Calculations on a (331) slab of Al8BiAs7 [F-43m, cubic] with DFT (r2SCAN) (remark: may be polar) yield a surface energy of 0.96 J/m2.
With r2SCAN+rVV10, we obtain for a (101) slab of Ho2Mg [I4/mmm, tetragonal] a surface energy of 1.20 J/m2.
With DFT (r2SCAN), we obtain for the (170) surface of TaVB3 [Cmcm] a surface energy of 2.59 J/m2.
With r2SCAN+rVV10, we obtain for the (211) surface of In2SeS2 [I41md] (remark: perhaps lowered by a distortion) a surface energy of 0.56 J/m2.
Calculations on a (0001) slab of Y4InN3 [P63/mmc, hexagonal] with DFT (r2SCAN) yield a surface energy of 1.53 J/m2.
With r2SCAN+rVV10, we obtain for a (31-1) slab of Tb5S7 [C2/m, monoclinic] a surface energy of 0.84 J/m2.
With r2SCAN+rVV10, we obtain for a (01-1) slab of In3AsSe6 [P-1, triclinic] (remark: perhaps lowered by a distortion) a surface energy of 0.30 J/m2.
Calculations on a (01-1) slab of Ag3Mo3O9(AsO4) [P-1, triclinic] with DFT (r2SCAN) yield a surface energy of 0.33 J/m2.
With r2SCAN+rVV10, we obtain for a (110) slab of KSbS2 [P21/c, monoclinic] a surface energy of 0.29 J/m2.
Calculations on a (100) slab of Ba3IrO7 [P4/mbm, tetragonal] with DFT (r2SCAN) yield a surface energy of 0.47 J/m2.
With DFT (r2SCAN), we obtain for a (301) slab of CuCdAlTe3 [C2221, orthorhombic] a surface energy of 0.39 J/m2.
Calculations on a (001) slab of pyroxene-type BiGaO3 with r2SCAN+rVV10 yield a surface energy of 0.84 J/m2.
With r2SCAN+rVV10, we obtain for a (13-41) slab of In7Te10 [R32, rhombohedral] (remark: perhaps lowered by a distortion) a surface energy of 0.42 J/m2.
Calculations on a (301) slab of In4Te [I4/m, tetragonal] with r2SCAN+rVV10 (remark: perhaps lowered by a distortion) yield a surface energy of 0.34 J/m2.
With DFT (r2SCAN), we obtain for the (01-11) surface of Ir2Cu [P-3m1] a surface energy of 2.28 J/m2.
With DFT (r2SCAN), we obtain for a (001) slab of stannite Cu2ZnSnS4 a surface energy of 0.41 J/m2.